| compound | symmetry | method | magnetic moment [μB per atom] |
|---|---|---|---|
| V2SnHf2Se10 | #164 | rVV10 | 0.15 |
| CuAl2-type iron digermanide | - | BEEF-vdW | 0.38 |